{"formula": "gas-phase dissociation Ir(NMe2)2⁺ → Ir(NMe2)⁺ + NMe2", "xc": "ωB97M-V//ωB97X-D3(BJ)", "remark": "not checked against measurements; a ground state's spin is unsure", "dissociation energy at 0 K [eV]": 3.44}
{"formula": "gas-phase dissociation SiH2Ph⁺ → SiH2⁺ + Ph", "xc": "ωB97M-V//ωB97X-D3(BJ)", "remark": "not checked against measurements", "dissociation energy at 0 K [eV]": 5.52}
{"formula": "gas-phase dissociation Ni(dmap)⁻ → Ni⁻ + dmap", "case": "dmap: 1-dimethylamino-2-propoxo", "xc": "ωB97M-V//ωB97X-D3(BJ)", "remark": "not checked against measurements; the double hybrid and the other functionals disagree; a ground state's spin is unsure", "dissociation energy at 0 K [eV]": 2.94}
{"formula": "Ru(CO)⁺ + F dissociation pathway of isolated RuF(CO)⁺", "xc": "ωB97M-V//ωB97X-D3(BJ)", "remark": "not checked against measurements; a ground state's spin is unsure", "dissociation energy at 0 K [eV]": 3.15}
{"formula": "the gas-phase dissociation InMePh⁻ → InPh⁻ + CH3", "xc": "ωB97M-V//ωB97X-D3(BJ)", "remark": "not checked against measurements", "dissociation energy at 0 K [eV]": 2.25}
{"formula": "gas-phase dissociation GaMe2(StBu)⁺ → GaMe2⁺ + StBu", "xc": "ωB97M-V//ωB97X-D3(BJ)", "remark": "not checked against measurements", "dissociation energy at 0 K [eV]": 1.40}
{"formula": "SiH(NCO)⁺ + H dissociation pathway of isolated SiH2(NCO)⁺", "xc": "ωB97M-V//ωB97X-D3(BJ)", "remark": "not checked against measurements", "dissociation energy at 0 K [eV]": 3.75}
{"formula": "gas-phase dissociation SiCl3(NEtMe)⁺ → SiCl2(NEtMe) + Cl⁺", "xc": "ωB97M-V//ωB97X-D3(BJ)", "remark": "not checked against measurements", "dissociation energy at 0 K [eV]": 9.35}
{"formula": "gas-phase dissociation Fe(CO)4(SMe2)⁺ → Fe(CO)3(SMe2) + CO⁺", "xc": "ωB97M-V//ωB97X-D3(BJ)", "remark": "not checked against measurements; the double hybrid and the other functionals disagree; a ground state's spin is unsure", "dissociation energy at 0 K [eV]": 8.87}
{"formula": "the gas-phase dissociation Mg(thd)⁺ → Mg⁺ + thd", "case": "thd: 2,2,6,6-tetramethyl-3,5-heptanedionato", "xc": "ωB97M-V//ωB97X-D3(BJ)", "remark": "not checked against measurements", "dissociation energy at 0 K [eV]": 5.12}
{"formula": "the gas-phase dissociation Al(OAc)3⁻ (rearranged) → Al(OAc)2 + OAc⁻", "xc": "ωB97M-V//ωB97X-D3(BJ)", "remark": "not checked against measurements; the ion is at best metastable", "dissociation energy at 0 K [eV]": 2.38}
{"formula": "the gas-phase dissociation HfCl3(OSiH3)⁻ → HfCl3 + SiH3O⁻", "xc": "ωB97M-V//ωB97X-D3(BJ)", "remark": "not checked against measurements", "dissociation energy at 0 K [eV]": 3.78}
{"formula": "gas-phase dissociation Ta(NEt)Br3⁻ → Ta(NEt)Br2 + Br⁻", "xc": "ωB97M-V//ωB97X-D3(BJ)", "remark": "not checked against measurements", "dissociation energy at 0 K [eV]": 2.36}
{"formula": "gas-phase dissociation CoCl2(PMe3)⁺ → CoCl2 + PMe3⁺", "xc": "ωB97M-V//ωB97X-D3(BJ)", "remark": "not checked against measurements", "dissociation energy at 0 K [eV]": 0.89}
{"formula": "gas-phase dissociation BCl2(StBu)⁻ → BCl2 + StBu⁻", "xc": "ωB97M-V//ωB97X-D3(BJ)", "remark": "not checked against measurements", "dissociation energy at 0 K [eV]": 2.64}
{"formula": "the gas-phase dissociation CuCp(NH3)⁺ → Cu(NH3) + Cp⁺", "xc": "ωB97M-V//ωB97X-D3(BJ)", "remark": "not checked against measurements", "dissociation energy at 0 K [eV]": 4.86}
{"formula": "gas-phase dissociation SiF(NMe2)3⁺ → SiF(NMe2)2 + NMe2⁺", "xc": "ωB97M-V//ωB97X-D3(BJ)", "remark": "not checked against measurements; a ground state's spin is unsure; the ion is taken intact, though it has a lower isomer", "dissociation energy at 0 K [eV]": 5.63}
{"formula": "gas-phase dissociation Zr(NMe2)2(OH)2⁻ → Zr(NMe2)(OH)2⁻ + NMe2", "xc": "ωB97M-V//ωB97X-D3(BJ)", "remark": "not checked against measurements; the ion is at best metastable", "dissociation energy at 0 K [eV]": 3.00}
{"formula": "the gas-phase dissociation WH2Cl3⁻ → WHCl3 + H⁻", "xc": "ωB97M-V//ωB97X-D3(BJ)", "remark": "not checked against measurements", "dissociation energy at 0 K [eV]": 3.74}
{"formula": "gas-phase dissociation WCl5(OEt)⁺ → WCl4(OEt)⁺ + Cl", "xc": "ωB97M-V//ωB97X-D3(BJ)", "remark": "not checked against measurements; the ion is at best metastable", "dissociation energy at 0 K [eV]": 0.55}
{"formula": "gas-phase dissociation 4-NCC6H4NH2⁻ → C7H4N (SMILES N#Cc1cc[c]cc1) + NH2⁻", "case": "parent molecule: 4-aminobenzonitrile", "xc": "ωB97M-V//ωB97X-D3(BJ)", "remark": "not checked against measurements; more diffuse functions might bind the anion more; the ion is at best metastable; a dipole-bound anion wouldn't show in this basis", "dissociation energy at 0 K [eV]": 3.68}
{"formula": "dissociation of Ga(NH3)⁺ into Ga⁺ and NH3 in the gas phase", "xc": "ωB97M-V//ωB97X-D3(BJ)", "remark": "not checked against measurements", "dissociation energy at 0 K [eV]": 1.31}
{"formula": "gas-phase dissociation BCl2(OtBu)⁻ → BCl(OtBu)⁻ (as loosely held pieces) + Cl", "xc": "ωB97M-V//ωB97X-D3(BJ)", "remark": "not checked against measurements; the ion is at best metastable; a dipole-bound anion wouldn't show in this basis", "dissociation energy at 0 K [eV]": 3.36}
{"formula": "CH2FCHF⁺ + F dissociation pathway of isolated CH2FCHF2⁺", "case": "parent molecule: 1,1,2-trifluoroethane", "xc": "ωB97M-V//ωB97X-D3(BJ)", "remark": "not checked against measurements", "dissociation energy at 0 K [eV]": 2.10}
{"formula": "gas-phase dissociation allyl⁺ → CH2=C=CH2⁺ + H", "case": "parent molecule: allyl radical", "xc": "ωB97M-V//ωB97X-D3(BJ)", "remark": "not checked against measurements", "dissociation energy at 0 K [eV]": 3.81}
{"formula": "gas-phase dissociation CoCp(CO)2⁺ → CoCp(CO)⁺ + CO", "xc": "ωB97M-V//ωB97X-D3(BJ)", "remark": "not checked against measurements; unsure, as CCSD(T) disagrees; the double hybrid and the other functionals disagree; may be wrong, to judge by measurements; a ground state's spin is unsure", "dissociation energy at 0 K [eV]": 1.45}
{"formula": "the gas-phase dissociation Ge(OEt)2⁺ (rearranged) → Ge(OEt) + OEt⁺ (rearranged)", "xc": "ωB97M-V//ωB97X-D3(BJ)", "remark": "not checked against measurements", "dissociation energy at 0 K [eV]": 1.61}
{"formula": "gas-phase dissociation ZnEtPh⁺ → ZnEt⁺ + Ph", "xc": "ωB97M-V//ωB97X-D3(BJ)", "remark": "not checked against measurements", "dissociation energy at 0 K [eV]": 2.05}
{"formula": "gas-phase dissociation ZnEt(OEt)⁺ → Zn(OEt) + C2H5⁺", "xc": "ωB97M-V//ωB97X-D3(BJ)", "remark": "not checked against measurements", "dissociation energy at 0 K [eV]": 2.18}
{"formula": "unimolecular decomposition HfBr3⁻ → Br⁻ + HfBr2 in vacuum", "xc": "ωB97M-V//ωB97X-D3(BJ)", "remark": "not checked against measurements; spin-contaminated", "dissociation energy at 0 K [eV]": 2.43}
{"formula": "gas-phase dissociation [(AlMe2(OiPr))2]⁺ → AlMe2(OiPr)⁺ + AlMe2(OiPr)", "xc": "ωB97M-V//ωB97X-D3(BJ)", "remark": "not checked against measurements", "dissociation energy at 0 K [eV]": 3.44}
{"formula": "gas-phase dissociation SiH2(CF3)⁺ (rearranged) → SiH2 + CF3⁺", "xc": "ωB97M-V//ωB97X-D3(BJ)", "remark": "not checked against measurements", "dissociation energy at 0 K [eV]": 4.88}